{"formula": "8-formula-unit anatase TiO2 cell containing 2 Al_Ti and 1 oxygen vacancy (V_O)", "case": "lowest arrangement found, (001) film at +2% biaxial strain, space group P-1, the ideal anatase cell's axes a ≤ b", "xc": "r2SCAN+rVV10", "remark": "this method missed its lab check; r2SCAN+rVV10 missed a lab check of how strain shifts anatase's soft mode", "soft-mode wavenumber along a [1/cm]": 350, "soft-mode frequency (E ∥ b) [1/cm]": 67, "soft-mode frequency ω_s in the c direction [1/cm]": 67, "relative contribution of the soft mode to the lattice dielectric constant along a": 0.11, "b-axis soft-mode contribution normalized to the b-axis ionic dielectric constant": 0.23, "relative weight of the soft mode in the phonon part of the permittivity (E ∥ c)": 0.13}
{"formula": "8-formula-unit perovskite SrTiO3 cell containing 1 Sr in place of Ti and 1 vacant O site", "case": "lowest-energy config. found, stress = 0, SG P1, pseudocubic a ≤ b ≤ c", "xc": "LDA", "remark": "the same calculation in r2SCAN+rVV10 missed its lab check; the cell is polar, so this may be a frozen ferroelectric's response; omits the quantum motion that keeps real SrTiO3 non-polar", "soft-mode wavenumber along a [1/cm]": 250, "soft-mode frequency (E ∥ b) [1/cm]": 122, "soft-mode frequency ω_s in the c direction [1/cm]": 177, "relative contribution of the soft mode to the lattice dielectric constant along a": 0.10, "b-axis soft-mode contribution normalized to the b-axis ionic dielectric constant": 0.16, "relative weight of the soft mode in the phonon part of the permittivity (E ∥ c)": 0.14}
{"formula": "perovskite-type SrTiO3/SrSnO3 superlattice with (111) interfaces", "case": "alternating 3 and 1 cation layers, zero stress, space group C2/m, pseudocubic axes with a ≤ b ≤ c", "xc": "PBEsol", "remark": "the same calculation in r2SCAN+rVV10 missed its lab check; its symmetry isn't settled; omits the quantum motion that keeps real SrTiO3 non-polar", "soft-mode wavenumber along a [1/cm]": 101, "soft-mode frequency (E ∥ b) [1/cm]": 72, "soft-mode frequency ω_s in the c direction [1/cm]": 72, "relative contribution of the soft mode to the lattice dielectric constant along a": 0.23, "b-axis soft-mode contribution normalized to the b-axis ionic dielectric constant": 0.61, "relative weight of the soft mode in the phonon part of the permittivity (E ∥ c)": 0.61}
{"formula": "(La, Al) co-substituted perovskite CaTiO3 (2 La on Ca sites and 2 Al on Ti sites per 8 formula units)", "case": "single SQS, zero stress, space group P1, pseudocubic axes with a ≤ b ≤ c", "xc": "PBEsol", "remark": "the same calculation in r2SCAN+rVV10 missed its lab check; the perovskite cell's tilts and polarity may come from its cation order; the cell is polar, so this may be a frozen ferroelectric's response", "soft-mode wavenumber along a [1/cm]": 86, "soft-mode frequency (E ∥ b) [1/cm]": 89, "soft-mode frequency ω_s in the c direction [1/cm]": 68, "relative contribution of the soft mode to the lattice dielectric constant along a": 0.15, "b-axis soft-mode contribution normalized to the b-axis ionic dielectric constant": 0.21, "relative weight of the soft mode in the phonon part of the permittivity (E ∥ c)": 0.11}
{"formula": "rutile-structured TiO2 with Ti-site Si substitution (1 in 8 f.u.)", "case": "stress-free, space group C2/m, the ideal rutile cell's axes a ≤ b", "xc": "r2SCAN+rVV10", "remark": "this method missed its lab check; undoped rutile TiO2 comes out much too soft", "soft-mode wavenumber along a [1/cm]": 171, "soft-mode frequency (E ∥ b) [1/cm]": 171, "soft-mode frequency ω_s in the c direction [1/cm]": 125, "relative contribution of the soft mode to the lattice dielectric constant along a": 0.24, "b-axis soft-mode contribution normalized to the b-axis ionic dielectric constant": 0.24, "relative weight of the soft mode in the phonon part of the permittivity (E ∥ c)": 0.37}
{"formula": "Ge-alloyed anatase TiO2 with 5 Ge on the Ti sublattice per 8 formula units", "case": "single quasirandom supercell with P2 symmetry at zero stress, a ≤ b along the ideal anatase axes", "xc": "LDA", "remark": "the same calculation in r2SCAN+rVV10 missed its lab check", "soft-mode wavenumber along a [1/cm]": 304, "soft-mode frequency (E ∥ b) [1/cm]": 304, "soft-mode frequency ω_s in the c direction [1/cm]": 337, "relative contribution of the soft mode to the lattice dielectric constant along a": 0.26, "b-axis soft-mode contribution normalized to the b-axis ionic dielectric constant": 0.26, "relative weight of the soft mode in the phonon part of the permittivity (E ∥ c)": 0.12}
{"formula": "rutile-structured TiO2 with Ti-site Ge substitution (1 in 8 f.u.)", "case": "pseudomorphic (110) film on MoO2, Cm symmetry, referred to the ideal rutile axes with a ≤ b", "xc": "r2SCAN+rVV10", "remark": "this method missed its lab check; for one orientation of the dopants; r2SCAN+rVV10 missed a lab check of how strain shifts anatase's soft mode; undoped rutile TiO2 comes out much too soft", "soft-mode wavenumber along a [1/cm]": 132, "soft-mode frequency (E ∥ b) [1/cm]": 132, "soft-mode frequency ω_s in the c direction [1/cm]": 149, "relative contribution of the soft mode to the lattice dielectric constant along a": 0.13, "b-axis soft-mode contribution normalized to the b-axis ionic dielectric constant": 0.13, "relative weight of the soft mode in the phonon part of the permittivity (E ∥ c)": 0.24}
{"formula": "anatase TiO2 supercell of 8 formula units with 1 Al substituting for Ti and 1 F for O", "case": "energetically most favorable arrangement found, no external stress, Cm space group, axes of the anatase parent cell with a ≤ b", "xc": "r2SCAN+rVV10", "remark": "this method missed its lab check", "soft-mode wavenumber along a [1/cm]": 157, "soft-mode frequency (E ∥ b) [1/cm]": 196, "soft-mode frequency ω_s in the c direction [1/cm]": 247, "relative contribution of the soft mode to the lattice dielectric constant along a": 0.18, "b-axis soft-mode contribution normalized to the b-axis ionic dielectric constant": 0.14, "relative weight of the soft mode in the phonon part of the permittivity (E ∥ c)": 0.16}
{"formula": "Be-alloyed rock-salt MgO containing 1 Be in place of Mg per 16 formula units", "case": "unstressed R3m structure, pseudo-cubic axes ordered a ≤ b ≤ c", "xc": "r2SCAN+rVV10", "remark": "this method missed its lab check", "soft-mode wavenumber along a [1/cm]": 414, "soft-mode frequency (E ∥ b) [1/cm]": 414, "soft-mode frequency ω_s in the c direction [1/cm]": 414, "relative contribution of the soft mode to the lattice dielectric constant along a": 0.26, "b-axis soft-mode contribution normalized to the b-axis ionic dielectric constant": 0.26, "relative weight of the soft mode in the phonon part of the permittivity (E ∥ c)": 0.26}
{"formula": "anatase TiO2 supercell of 8 formula units with 1 Ba substituting for Ti and 2 F for O", "case": "lowest-energy configuration found, relaxed to zero stress, space group P-42m, parent anatase axes with a ≤ b", "xc": "PBEsol", "remark": "the same calculation in r2SCAN+rVV10 missed its lab check", "soft-mode wavenumber along a [1/cm]": 67, "soft-mode frequency (E ∥ b) [1/cm]": 67, "soft-mode frequency ω_s in the c direction [1/cm]": 244, "relative contribution of the soft mode to the lattice dielectric constant along a": 0.14, "b-axis soft-mode contribution normalized to the b-axis ionic dielectric constant": 0.14, "relative weight of the soft mode in the phonon part of the permittivity (E ∥ c)": 0.19}
{"formula": "Ruddlesden-Popper-type Ba2TiO4", "case": "(001) film at 0% biaxial strain, space group Fmm2, the ideal Ruddlesden-Popper cell's axes a ≤ b", "xc": "r2SCAN+rVV10", "remark": "this method missed its lab check; functionals disagree on whether it's polar; the cell is polar, so this may be a frozen ferroelectric's response; r2SCAN+rVV10 missed a lab check of how strain shifts anatase's soft mode", "soft-mode wavenumber along a [1/cm]": 111, "soft-mode frequency (E ∥ b) [1/cm]": 111, "soft-mode frequency ω_s in the c direction [1/cm]": 189, "relative contribution of the soft mode to the lattice dielectric constant along a": 0.62, "b-axis soft-mode contribution normalized to the b-axis ionic dielectric constant": 0.62, "relative weight of the soft mode in the phonon part of the permittivity (E ∥ c)": 0.49}
{"formula": "a (001) superlattice of perovskite SrTiO3 and CaZrO3", "case": "1 and 1 cation planes in turn, stress-free, space group Pc, pseudocubic axes a ≤ b", "xc": "LDA", "remark": "the same calculation in r2SCAN+rVV10 missed its lab check; the cell is polar, so this may be a frozen ferroelectric's response; omits the quantum motion that keeps real SrTiO3 non-polar", "soft-mode wavenumber along a [1/cm]": 55, "soft-mode frequency (E ∥ b) [1/cm]": 55, "soft-mode frequency ω_s in the c direction [1/cm]": 55, "relative contribution of the soft mode to the lattice dielectric constant along a": 0.20, "b-axis soft-mode contribution normalized to the b-axis ionic dielectric constant": 0.20, "relative weight of the soft mode in the phonon part of the permittivity (E ∥ c)": 0.55}
{"formula": "Ruddlesden-Popper-type Sr3Ti2O7 in which Sr is partly replaced by La and Na (1 and 1, respectively, per 2 formula units)", "case": "lowest arrangement found, stress-free, space group P1, the ideal Ruddlesden-Popper cell's axes a ≤ b", "xc": "LDA", "remark": "the same calculation in r2SCAN+rVV10 missed its lab check; the cell is polar, so this may be a frozen ferroelectric's response", "soft-mode wavenumber along a [1/cm]": 62, "soft-mode frequency (E ∥ b) [1/cm]": 113, "soft-mode frequency ω_s in the c direction [1/cm]": 184, "relative contribution of the soft mode to the lattice dielectric constant along a": 0.13, "b-axis soft-mode contribution normalized to the b-axis ionic dielectric constant": 0.14, "relative weight of the soft mode in the phonon part of the permittivity (E ∥ c)": 0.12}
{"formula": "Be-alloyed rock-salt MgO containing 2 Be in place of Mg per 16 formula units", "case": "1 SQS cell, (001) film, biax. strain -1%, sp. gr. P1, a_pc ≤ b_pc", "xc": "LDA", "remark": "the same calculation in r2SCAN+rVV10 missed its lab check; r2SCAN+rVV10 missed a lab check of how strain shifts anatase's soft mode", "soft-mode wavenumber along a [1/cm]": 473, "soft-mode frequency (E ∥ b) [1/cm]": 395, "soft-mode frequency ω_s in the c direction [1/cm]": 416, "relative contribution of the soft mode to the lattice dielectric constant along a": 0.11, "b-axis soft-mode contribution normalized to the b-axis ionic dielectric constant": 0.24, "relative weight of the soft mode in the phonon part of the permittivity (E ∥ c)": 0.11}
{"formula": "Al-doped rutile TiO2 with 4 Al replacing Ti and 2 O vacancies per 8 formula units", "case": "lowest-energy arrangement identified, zero stress, space group P1, ideal rutile cell setting with a ≤ b", "xc": "PBEsol", "remark": "the same calculation in r2SCAN+rVV10 missed its lab check; the rutile cell is probably only metastable; undoped rutile TiO2 comes out much too soft", "soft-mode wavenumber along a [1/cm]": 130, "soft-mode frequency (E ∥ b) [1/cm]": 112, "soft-mode frequency ω_s in the c direction [1/cm]": 380, "relative contribution of the soft mode to the lattice dielectric constant along a": 0.18, "b-axis soft-mode contribution normalized to the b-axis ionic dielectric constant": 0.27, "relative weight of the soft mode in the phonon part of the permittivity (E ∥ c)": 0.13}
{"formula": "MgO (rock salt)", "case": "(001) film, -1% epitaxial strain, I4/mmm structure, pseudocubic cell with a ≤ b", "xc": "LDA", "remark": "the same calculation in r2SCAN+rVV10 missed its lab check; r2SCAN+rVV10 missed a lab check of how strain shifts anatase's soft mode", "soft-mode wavenumber along a [1/cm]": 447, "soft-mode frequency (E ∥ b) [1/cm]": 447, "soft-mode frequency ω_s in the c direction [1/cm]": 389, "relative contribution of the soft mode to the lattice dielectric constant along a": 1, "b-axis soft-mode contribution normalized to the b-axis ionic dielectric constant": 1, "relative weight of the soft mode in the phonon part of the permittivity (E ∥ c)": 1}
{"formula": "anatase TiO2 with 1 Zr for Ti in 8 formula units", "case": "(101) film at 0% biaxial strain, space group P-42m, the ideal anatase cell's axes", "xc": "r2SCAN+rVV10", "remark": "this method missed its lab check; r2SCAN+rVV10 missed a lab check of how strain shifts anatase's soft mode", "soft-mode wavenumber along a [1/cm]": 99, "soft-mode frequency (E ∥ b) [1/cm]": 99, "soft-mode frequency ω_s in the c direction [1/cm]": 306, "relative contribution of the soft mode to the lattice dielectric constant along a": 0.32, "b-axis soft-mode contribution normalized to the b-axis ionic dielectric constant": 0.32, "relative weight of the soft mode in the phonon part of the permittivity (E ∥ c)": 0.45}
{"formula": "(Y, Al) co-substituted perovskite SrTiO3 (4 Y on Sr sites and 4 Al on Ti sites per 8 formula units)", "case": "single SQS, zero stress, space group P1, pseudocubic axes with a ≤ b ≤ c", "xc": "PBEsol", "remark": "the same calculation in r2SCAN+rVV10 missed its lab check; the cell is polar, so this may be a frozen ferroelectric's response; omits the quantum motion that keeps real SrTiO3 non-polar", "soft-mode wavenumber along a [1/cm]": 114, "soft-mode frequency (E ∥ b) [1/cm]": 152, "soft-mode frequency ω_s in the c direction [1/cm]": 72, "relative contribution of the soft mode to the lattice dielectric constant along a": 0.20, "b-axis soft-mode contribution normalized to the b-axis ionic dielectric constant": 0.12, "relative weight of the soft mode in the phonon part of the permittivity (E ∥ c)": 0.22}
{"formula": "a (110) superlattice of rutile TiO2 and SnO2", "case": "3 and 1 cation planes in turn, stress-free, space group P1, the ideal rutile cell's axes a ≤ b", "xc": "LDA", "remark": "the same calculation in r2SCAN+rVV10 missed its lab check; the rutile cell can't hold a distortion that may lower it; the cell is polar, so this may be a frozen ferroelectric's response; undoped rutile TiO2 comes out much too soft", "soft-mode wavenumber along a [1/cm]": 41, "soft-mode frequency (E ∥ b) [1/cm]": 41, "soft-mode frequency ω_s in the c direction [1/cm]": 41, "relative contribution of the soft mode to the lattice dielectric constant along a": 0.16, "b-axis soft-mode contribution normalized to the b-axis ionic dielectric constant": 0.18, "relative weight of the soft mode in the phonon part of the permittivity (E ∥ c)": 0.46}
{"formula": "TiO2:Y,W (rutile, 2 Y_Ti + 1 W_Ti in 8 f.u.)", "case": "lowest-energy configuration found, zero stress, space group Imm2, ideal rutile axes a ≤ b", "xc": "r2SCAN+rVV10", "remark": "this method missed its lab check; the cell is polar, so this may be a frozen ferroelectric's response; undoped rutile TiO2 comes out much too soft", "soft-mode wavenumber along a [1/cm]": 82, "soft-mode frequency (E ∥ b) [1/cm]": 82, "soft-mode frequency ω_s in the c direction [1/cm]": 67, "relative contribution of the soft mode to the lattice dielectric constant along a": 0.12, "b-axis soft-mode contribution normalized to the b-axis ionic dielectric constant": 0.12, "relative weight of the soft mode in the phonon part of the permittivity (E ∥ c)": 0.26}
{"formula": "(Ga, F) co-substituted perovskite CaTiO3 (1 Ga on Ti sites and 1 F on O sites per 8 formula units)", "case": "lowest-energy config. found, stress = 0, SG P1, pseudocubic a ≤ b ≤ c", "xc": "PBEsol", "remark": "the same calculation in r2SCAN+rVV10 missed its lab check; functionals disagree on how polar it is; the cell is polar, so this may be a frozen ferroelectric's response", "soft-mode wavenumber along a [1/cm]": 90, "soft-mode frequency (E ∥ b) [1/cm]": 85, "soft-mode frequency ω_s in the c direction [1/cm]": 101, "relative contribution of the soft mode to the lattice dielectric constant along a": 0.21, "b-axis soft-mode contribution normalized to the b-axis ionic dielectric constant": 0.22, "relative weight of the soft mode in the phonon part of the permittivity (E ∥ c)": 0.40}
{"formula": "anatase TiO2 supercell of 8 formula units with 1 Gd substituting for Ti and 1 F for O", "case": "energetically most favorable arrangement found, no external stress, Cm space group, axes of the anatase parent cell with a ≤ b", "xc": "PBEsol", "remark": "the same calculation in r2SCAN+rVV10 missed its lab check; the cell is polar, so this may be a frozen ferroelectric's response", "soft-mode wavenumber along a [1/cm]": 127, "soft-mode frequency (E ∥ b) [1/cm]": 36, "soft-mode frequency ω_s in the c direction [1/cm]": 329, "relative contribution of the soft mode to the lattice dielectric constant along a": 0.16, "b-axis soft-mode contribution normalized to the b-axis ionic dielectric constant": 0.68, "relative weight of the soft mode in the phonon part of the permittivity (E ∥ c)": 0.13}
{"formula": "Ruddlesden-Popper-type Sr2HfO4", "case": "(001) film, +2% epitaxial strain, P42/ncm phase, ideal RP cell axes, a ≤ b", "xc": "r2SCAN+rVV10", "remark": "this method missed its lab check; r2SCAN+rVV10 missed a lab check of how strain shifts anatase's soft mode", "soft-mode wavenumber along a [1/cm]": 169, "soft-mode frequency (E ∥ b) [1/cm]": 169, "soft-mode frequency ω_s in the c direction [1/cm]": 161, "relative contribution of the soft mode to the lattice dielectric constant along a": 0.32, "b-axis soft-mode contribution normalized to the b-axis ionic dielectric constant": 0.32, "relative weight of the soft mode in the phonon part of the permittivity (E ∥ c)": 0.24}
{"formula": "anatase phase of GeO2", "case": "equilibrium I41/amd lattice, parent anatase cell axes ordered so that a ≤ b", "xc": "LDA", "remark": "the same calculation in r2SCAN+rVV10 missed its lab check", "soft-mode wavenumber along a [1/cm]": 312, "soft-mode frequency (E ∥ b) [1/cm]": 312, "soft-mode frequency ω_s in the c direction [1/cm]": 516, "relative contribution of the soft mode to the lattice dielectric constant along a": 0.68, "b-axis soft-mode contribution normalized to the b-axis ionic dielectric constant": 0.68, "relative weight of the soft mode in the phonon part of the permittivity (E ∥ c)": 1}